When LuInO2F2 in Pc is calculated with r²SCAN50+SOC (remark: doubtful: it includes the strain energy of another functional's geometry), the formation energy referenced to the P21/c phases of InOF and LuOF is 19.65 meV/atom.

When Lu3InO4F4 in P1 is calculated with LDA (remark: doubtful: it includes the strain energy of another functional's geometry), the formation energy referenced to the P21/c phases of InOF and LuOF is 15.37 meV/atom.